First-principles data

Formula, Space group, System, Theory, Remark, Result, expt.
Au2CuSn4, C2/m, "(110) surface, 3.9 Å film", PET-MAD-S 1.6 (machine-learned potential), -, surface energy 0.60 J/m2, -
ZrTi₄Fe₅, "P4/mmm, #123", "(110) facet, thickness t = 8.4 Å", r2SCAN meta-GGA, -, mean distance to the nearest neighbour 2.469 Å; distance between the film's outermost nuclei 6.967 Å; shortest distance between two atoms 2.389 Å, -
Sn3Se4, R-3m, -, OFR2, doubtful: it includes the strain energy of another functional's geometry, energy of formation -0.40 eV/atom, -
SrIrSi, "P2₁3, #198", "(001) facet, thickness t = 6.4 Å", DFT (PBEsol), -, work function 3.47 eV, -
BiSbSeTe₂, "Cm, #8", "tin dopant on a bismuth site (next to 3 Se and 3 Te), site fraction 1/6", vdW-DF, doubtful, net spin moment of the cell 0.403 μB; largest spin moment on one atom 0.058 μB, -
YTaSe₄, "C2/c, #15", -, DFT (PBEsol), -, density of states within about 0.4 eV of the Fermi level 0.105 states/eV per atom, -
Ti₆CuAl₅, "Cmmm, #65", "hafnium dopant on a titanium site (next to 6 Al, 2 Cu and 4 Ti), site fraction 1/18", DFT-LDA, -, density of states within about 0.4 eV of the Fermi level 0.929 states/eV per atom, -
TaSn₂S₄Se₂, "C2/m, #12", "neutral interstitial selenium, supercell size: 27 atoms", DFT-LDA, -, density of states within about 0.4 eV of the Fermi level 0.265 states/eV per atom, -
Ag₃Zn₄Al₂, "C2/m, #12", "copper dopant on a silver site (next to 2 Ag, 4 Al and 6 Zn), site fraction 1/12", rev-vdW-DF2, doubtful: it includes the strain energy of another functional's geometry, substitution energy -0.03 eV, -
NaAg₃ZrSeS₃, "R3m, #160", -, r2SCAN meta-GGA, -, mean electron mass 0.33 m_e, -
Ir4Ni5, I4/mmm, "(110) surface, 5.5 Å film", r²SCAN+rVV10, -, density of states within about 0.2 eV of the Fermi level 1.675 states/eV per atom, -
RhCo₅Ni₄, "P1, #1", "palladium dopant on a nickel site (site 2 of 4), site fraction 1/12", r2SCAN meta-GGA, -, density of states within about 0.4 eV of the Fermi level 0.962 states/eV per atom; spin polarisation near the Fermi level -70.09 %; net spin moment of the cell 39.41 μB; largest spin moment on one atom 2.035 μB, -
NiAuBi3, P21/m, -, MACE-MPA-0 (machine-learned potential), -, energy of formation -0.06 eV/atom, -
Cd₇ZnSeTe₇, "R3m, #160", -, HSE06 hybrid DFT, -, calculated widest gap near the Fermi level 1.245 eV; calculated gap between filled and empty levels 1.245 eV, -
alpha-lead dioxide, -, "platinum dopant on a lead site, site fraction 1/8", MS-B86bl, doubtful: it includes the strain energy of another functional's geometry, substitution energy 1.04 eV, -
trititanium aluminide (Ti₃Al), "P6₃/mmc, #194", "lead dopant on a titanium site, 16.7% Pb-doped", HSE06 hybrid DFT, -, calculated gap between filled and empty levels 0.000 eV, -
Sc₃TlB, "Pm3̄m, #221", "neutral thallium-on-scandium antisite defect, 35 atoms per supercell, pure elements as reference", PET-OMAD-S (machine-learned potential), -, defect formation energy 0.94 eV, -
TiMn₂O₆, "P3̄1m, #162", "(101̄0) facet, thickness t = 8.3 Å", r2SCAN meta-GGA, not the ground state, ionization energy 5.91 eV, -
MoRu₄Co₃, "Cmm2, #35", -, DFT (PBEsol), -, density of states within about 0.4 eV of the Fermi level 1.140 states/eV per atom; spin polarisation near the Fermi level 0.37 %; largest spin moment on one atom 0.622 μB, -
Yb₄Bi₃, "I4̄3d, #220", "neutral ytterbium vacancy, supercell size: 28 atoms", r2SCAN meta-GGA, "doubtful: the average over energy may be far from the value at the Fermi level itself, and can even change the other way", density of states within about 0.4 eV of the Fermi level 7.892 states/eV per atom, -
InAl₄As₃Sb₂, "C2, #5", -, PET-OMat-S (machine-learned potential), -, volume 27.1 Å³/atom, -
tin sesquisulfide (Sn₂S₃), -, 2D sheet, MS0, -, electron affinity 4.50 eV, -
NbAu₂, "P6/mmm, #191", "(101̄0) facet, thickness t = 12.0 Å", WC, doubtful: it includes the strain energy of another functional's geometry, surface energy 2.20 J/m2, -
Ga₈PAs₇, "R3, #146", "germanium dopant on a gallium site (site 2 of 4), site fraction 1/16", r2SCAN meta-GGA, -, calculated gap between filled and empty levels 0.000 eV, -
stannite Cu2HgGeS4, I-42m, "Te substituting for S, 1 in 16", HSE12s, -, calculated widest gap near the Fermi level 1.160 eV; calculated gap between filled and empty levels 1.160 eV, "undoped Cu2HgGeS4 (high-temperature orthorhombic, Pmn21): band gap = 1.6 eV"
Ga₄AlP₃Sb₂, "Cm, #8", "(010) facet, thickness t = 8.1 Å", DFT-LDA, doubtful: it includes the strain energy of another functional's geometry, surface energy 0.77 J/m2, -
gamma-titanium aluminide, -, "iron dopant on an aluminum site, 6.25% Fe-doped", DFT-LDA, -, density of states within about 0.4 eV of the Fermi level 0.903 states/eV per atom, -
4H-BaCrO₃, "P6₃/mmc, #194", "neutral chromium vacancy, supercell size: 40 atoms", DFT (PBEsol), not the ground state, mean outward shift of the defect site's first shell of neighbours 0.176 Å; largest shift of a host atom 0.463 Å, -
sodium azide (NaN₃), "R3̄m, #166", "(112̄0) facet, thickness t = 10.9 Å", r2SCAN meta-GGA, -, surface energy 0.25 J/m2, -
LaRu₂GeP, "I4mm, #107", "neutral germanium-on-ruthenium antisite defect, supercell size: 25 atoms", r²SCAN-L, -, density of states within about 0.4 eV of the Fermi level 0.510 states/eV per atom, -
La3Al4Si6, P-3m1, "Ba substituting for La (6-fold site), 1 in 12", r²SCAN+SOC, doubtful: it includes the strain energy of another functional's geometry, substitution energy 0.84 eV, -
TiMo₃Se₄Te₄, "P3m1, #156", "bismuth dopant on a selenium site (site 2 of 4), site fraction 1/12", r²SCAN+rVV10, -, lattice constant a 3.494 Å; lattice constant c 26.80 Å; mean distance from the doped site to its 3 nearest neighbours 2.890 Å; change in volume per atom 0.826 %, -